DFT (r2SCAN) gives the (303̄4) surface of hexagonal Ta₃CoB₅ (#190) (no spin) a work function φ of 4.46 eV.